Crystal & Case & Functional & Total spin population on the Al atoms [electrons] & Total spin population on the F atoms [electrons] & Total spin population on the Hf atoms [electrons] & Total spin population on the O atoms [electrons] \\
\hline
α-Al$_{2}$O$_{3}$ & F$_\text{O}$-Hf$_\text{Al}$ complex, spin-1/2 center with charge +1 and roughly C1 symmetry & PBEsol on HSE06 geometries & 0.17 & 0.10 & 0.49 & 0.24 \\